DFT results

When intact adsorbed HBr on hydroxylated m-ZrO$_2$($\bar{1}$11) at a bridging OH coverage of 4.5 nm⁻² (surface coverage 0.75 nm⁻²) is calculated with r²SCAN on r²SCAN+rVV10 geometries (remark: at best metastable, as a reacted form is lower), the E$_{vac}$(with adsorbate) − E$_{vac}$(without adsorbate) is -0.19 eV.
When reacted HF (split into F (on Hf) and H (on O)) on hydroxylated m-HfO$_2$(001) at a bridging OH coverage of 7.6 nm⁻² (surface coverage 0.95 nm⁻²) is calculated with r²SCAN on r²SCAN+rVV10 geometries (remark: other products may be lower), the E$_{vac}$(with adsorbate) − E$_{vac}$(without adsorbate) is 0.01 eV.